Within transition-state theory on r²SCAN+rVV10, the reaction Zr-O + NH3 → Zr-NH2 + H-O of one molecule with one Zr-O bond in amorphous ZrO2 (at one 2.02 Å bond picked for a low transition state, with the attacked Zr bonded to 6 O, and the leaving O to 3 Zr at angles of 130° and 132° to the bond) (remark: not checked against measurements; a learned potential made the glass; other bonds change too; the search is unsure in glasses with a metal; the attacked bond doesn't fully break; no tunnelling or back reaction) is found to have a log10 of the reaction rate per bond in s⁻¹ at 400 °C, in equilibrium with the gas at 1 bar of 0.6 and a log10 of the reaction rate per bond in s⁻¹ at 900 °C, in equilibrium with the gas at 1 bar of 2.4.

The reaction Si-O + H2O → Si-OH + H-O of one molecule with one Si-O bond in amorphous La2Si2O7 (at one 1.62 Å bond picked for a low product, with the attacked Si bonded to 4 O, and the leaving O to 1 Si and 2 La at angles of 100° and 145° to the bond) was studied in transition-state theory on r²SCAN+rVV10 (remark: not checked against measurements; a learned potential made the glass; other bonds change too; the search is unsure in glasses with a metal; a higher saddle may lie on the way; no tunnelling or back reaction), where its log10 of the reaction rate per bond in s⁻¹ at 400 °C, in equilibrium with the gas at 1 bar equals -0.3 and its log10 of the reaction rate per bond in s⁻¹ at 900 °C, in equilibrium with the gas at 1 bar equals 1.9.

Within transition-state theory on r²SCAN+rVV10, the reaction Si-O + H2O → Si-OH + H-O of one molecule with one Si-O bond in amorphous Hf2Si2O5N2 network (at one representative 1.7 Å bond, attacked Si coordinated to 3 O and 1 N, leaving O coordinated to 2 Si and 1 Hf at 121° and 127° to that bond) (remark: not checked against measurements; a learned potential made the glass; other bonds change too; may be several orders of magnitude too high; the search is unsure in glasses with a metal; no tunnelling or back reaction) is found to have a log10 of the reaction rate per bond in s⁻¹ at 25 °C, in equilibrium with the gas at 1 bar of -30.6.

Within transition-state theory on r²SCAN+rVV10, the reaction Si-Si + NH3 → Si-NH2 + H-Si of one molecule with one Si-Si bond in hydrogenated amorphous silicon, with 10% H (modelled as H12Si108) (at one 2.37 Å bond picked as typical, with the attacked Si bonded to 4 Si, and the leaving Si to 4 Si at angles of 90°, 96° and 116° to the bond) (remark: not checked against measurements; a learned potential made the glass; other bonds change too; some cells of the glass have a lower form; may be several orders of magnitude too high; the highest of 2 saddles; no tunnelling or back reaction) is found to have a log10 of the reaction rate per bond in s⁻¹ at 25 °C, in equilibrium with the gas at 1 bar of -43.8.